Q: What does SCAN+rVV10 give for Mg2STe in I-42d?
A: The relative total energy (R3m phase taken as zero) is -43.53 meV per atom.

Task: estimate the rev-vdW-DF2 result for GaS in R-3m.
Answer: relative total energy (R3m phase taken as zero) 4.93 meV per atom

Task: estimate the LDA (VWN) result for InS2Sc in P6_3/mmc (remark: doubtful: it includes the strain energy of another functional's geometry).
Answer: relative total energy (R3m phase taken as zero) -16.13 meV per atom

Task: estimate the PBEsol+D3(BJ) result for CGe in P4_2/mnm.
Answer: relative total energy (R3m phase taken as zero) 113.3 meV per atom